Compound & Symmetry & Case & experiment & Method & Remark & Result \\
\hline
BaPtCd & Pnma & (100) surface & - & r2SCAN & - & surface energy 0.68 J/m² \\
ZIF built from Zn nodes and linkers having Br in position 2 and Cl in positions 4 and 5 & - & - & - & our DFT code (PBE-D3) & - & refractive index 1.505; static permittivity 2.58; density 1.85 g/cm³ \\
germanium (dopant: aluminum, concentration: 10^19.7 atoms/cm³, growth temperature: 800 °C) & - & - & - & VASP (PBEsol with hybrid band edges) & an upper limit & log10 of the compensating charge per cm³ 12 \\
KCuSc2Te4 & P2/m & element: Cu, temperature: 600, vacancies: 0 & - & PET-MAD corrected by r2SCAN+rVV10, by classical dynamics & the mean slope of a curved Arrhenius plot & activation energy of Cu's diffusion in the perfect crystal, in dynamics under a potential corrected by DFT 0.23 eV \\
InP with a dopant density of 1 × 10¹⁶ cm⁻³ over a thickness of 0.8 µm & - & - & - & VASP (PBE) & - & breakdown voltage 30.1 V; log10 of the tunnelling current at breakdown 2.06 A/cm²; electrons' drift velocity at breakdown 0.613 10⁷ cm/s; field at which holes ionise 10⁴ times per cm 0.300 MV/cm \\
NiAs-type ScTe (20-21) surface & - & - & - & r2SCAN+rVV10 & - & work function 3.20 eV \\
BiPO4 & Cmcm & - & BiPO4 (P21/m): density = 6.323 g/cm³ & r2SCAN & - & density 5.89 g/cm³; cohesive energy 4.86 eV/atom \\
PbTi2SnO6 (11-20) surface & R-3 & - & - & r2SCAN+rVV10 & - & surface energy 0.75 J/m² \\
LiSi2N3 & Cmc2_1 & - & - & r2SCAN & - & volume 9.7 Å³ per atom \\
CsCe2As3 & P-3m1 & - & - & r2SCAN+rVV10 & - & formation energy -1.20 eV per atom \\
Cu2ZnGeO4 & P2/c & - & - & DD-r2SCANH with spin-orbit coupling & - & theoretical band gap 2.66 eV \\
RbLuW2O8 & P-3m1 & - & - & r2SCAN & - & formation energy -2.71 eV per atom \\
Si: silicon with 1 F and 1 Sn added, and 3 Si removed, in charge state −1, structure 971933 & - & - & - & our DFT code (PBEsol) & - & energy from the start -1.41 eV \\
Ir3Ru/Ru(0001) (ε = −1.2%, T = 85 °C, p = 10000 Pa) & - & - & - & VASP (RPBE) & - & lowest exchange energy with the second layer 0.33 eV; barrier of O + H 1.22 eV; log10 of the cleaning time in seconds 4.40 \\
crystal of GaSe grown at anion share 1 and a temperature of 700 °C, with cadmium doping of 10^17.5 per cm³ & - & - & - & our DFT code (r2SCAN) & - & log10 of the holes per cm³ 17.11; acceptor level 0.124 eV; log10 of the compensating charge per cm³ 12.76; supersaturation 0.0821 eV \\
C15 SrRh2 & - & - & - & r2SCAN & - & formation energy -0.28 eV per atom \\
H in Cu with 1000 ppm Ti at 455 °C & - & - & - & PBE with harmonic transition-state theory and trapping & - & log10 of the apparent D in m²/s -8.838; log10 of the permeability in mol/(m s Pa^½) -12.50 \\
ZrSiO4 & I41/amd & - & formation enthalpy = -1990 kJ/mol, or -3.437 eV/atom (tetragonal) & r2SCAN+rVV10 & - & formation energy -3.48 eV per atom \\
Rb3Li5GeO6 & Cccm & - & - & r2SCAN & - & density 3.74 g/cm³; energy above competing phases 48 meV/atom; cohesive energy 3.94 eV/atom \\
germanium containing 10^20.5 gallium atoms per cm³ as grown in a 10^0 bar hydrogen ambient at 750 °C & - & - & - & VASP (PBEsol with hybrid band edges) & - & log10 of the holes per cm³ 20.50 \\
Ca2LaSiN (101) surface & P4/mmm & - & - & r2SCAN+rVV10 & - & surface energy 1.06 J/m² \\
Li2PtCl6 (0001) surface & P-31m & - & - & r2SCAN+rVV10 & - & semilocal electron affinity 5.46 eV; semilocal ionisation energy 7.82 eV \\
Ba3ZrO5 & P4/mmm & - & - & r2SCAN & - & density 5.92 g/cm³; cohesive energy 6.12 eV/atom \\
La7Sn3C2 & I4/mmm & - & - & r2SCAN & - & magnetic moment 0.00 μB per atom \\
Ni4Al3Si & R3 & - & - & r2SCAN & - & formation energy -0.63 eV per atom \\
MgCu2-type BaPd2 & - & - & - & PBE & - & formation energy -0.61 eV per atom \\
MnCu3Be4 & Im-3m & - & - & r2SCAN & - & density 5.97 g/cm³; energy above competing phases 77 meV/atom; cohesive energy 3.83 eV/atom; states at Fermi level 0.47 per eV per atom \\
17 um 3C-BN with 2E15/cm3 doping & - & - & - & Golden-rule ionisation rates on PBE orbitals with energies corrected to HSE06 & - & holes' ionisation threshold 7.93 eV \\
TlCaI3 & Cmcm & - & - & r2SCAN+rVV10 & - & volume 38.9 Å³ per atom \\
Hf2Ge3Te & Cmcm & - & - & r2SCAN+rVV10 & - & theoretical band gap 0.00 eV \\
Li3AgTe2 & Pn-3m & - & - & r2SCAN & - & volume 23.6 Å³ per atom \\
NiAs-type IrSb (10-11) surface & - & - & - & PBE & - & surface energy 0.88 J/m² \\